Computed values

freestanding (210)-oriented film of rocksalt MgO (Fm-3m, 14 cation layers thick), bare by r2SCAN+rVV10 (remark: not checked against measurements; rough) -> energy of a triplet state above the singlet 4.6 eV
free-standing β-Ga₂O₃ (001) slab (C2/m phase) with 6 cation layers, indexed on a 12.2 × 3.0 × 5.8 Å cell, 2×1 cell, with 1 × (O replaced by 2 Cl) on each face per 37 Å² cell by r2SCAN+rVV10 (remark: not checked against measurements; rough) -> energy of a triplet state above the singlet 3.4 eV
free-standing wurtzite (P6_3mc) ZnO(0001) slab with 10 cation layers, bare by r2SCAN+rVV10 (remark: not checked against measurements; unsure, as the film's gap is nearly or fully closed in r2SCAN+rVV10; rough) -> energy of a triplet state above the singlet 2.2 eV
freestanding (110)-oriented film of rocksalt AlN (Fm-3m, 3 cation layers thick), bare by r2SCAN+rVV10 (remark: not checked against measurements; unsure, as the film's gap is nearly or fully closed in r2SCAN+rVV10; rough) -> energy of a triplet state above the singlet 1.5 eV
freestanding (110)-oriented film of rocksalt GaN (Fm-3m, 7 cation layers thick), bare by r2SCAN+rVV10 (remark: not checked against measurements; unsure, as the film's gap is nearly or fully closed in r2SCAN+rVV10; only metastable; rough) -> energy of a triplet state above the singlet 1.4 eV
a free-standing (011) film of 8 cation layers cut from polar orthorhombic (Pca21) ZrO2, polar axis c, with 1 × (Cl⁻ added on the positive face and H⁺ added on the negative face) per 38 Å² cell by r2SCAN+rVV10 (remark: not checked against measurements; rough) -> energy of a triplet state above the singlet 4.3 eV
unsupported orthorhombic TiO₂(100) film (α-PbO₂ type, Pbcn, 4 cation layers), indexed on a 4.5 × 5.5 × 4.9 Å cell, bare by r2SCAN+rVV10 (remark: not checked against measurements; rough) -> energy of a triplet state above the singlet 3.4 eV
isolated slab with 5 metal-atom layers built from bulk P42/nmc HfO₂ in the (101) orientation, indexed on a 3.6 × 3.6 × 5.2 Å cell, with 1 HF taken up on each face per 45 Å² cell by r2SCAN+rVV10 (remark: not checked against measurements; rough) -> energy of a triplet state above the singlet 5.4 eV
free-standing (010) slab of polar orthorhombic (Pca21) Hf₀.₅Zr₀.₅O₂ with 2 cation layers, polar axis c, Hf and Zr in alternate planes, in-plane lattice relaxed, with areas as cut, bare by r2SCAN+rVV10 (remark: not checked against measurements; the film left that phase as it relaxed, and what it became depends on the search; rough) -> energy of a triplet state above the singlet 4.2 eV
substrate-free SnO₂ film (tetragonal rutile, P42/mnm) with (101) orientation and 6 layers of cations, with 1 × (O added as a peroxide) on each face per 27 Å² cell by r2SCAN+rVV10 (remark: not checked against measurements; rough) -> energy of a triplet state above the singlet 2.5 eV